Calculated properties

[r2SCAN+rVV10] NbRuSb(110)/cubic ZrO2(110): W_sep = 1.96 J m-2, shortest film–substrate distance = 1.92 Å, interface dipole = 1.45 eV
[r²SCAN] Pd2Si/3C-SiC(110) Schottky junction: specific interfacial energy = 2.22 J m-2
[r2SCAN+rVV10] GaSb(100)/SnSe(010) (Cmcm): W_sep = 0.53 J m-2, shortest film–substrate distance = 2.62 Å, interface dipole = 0.44 eV
[r2SCAN+rVV10] ZrGe(110)/SiGe(110): shortest film–substrate distance = 2.32 Å, interface dipole = -0.82 eV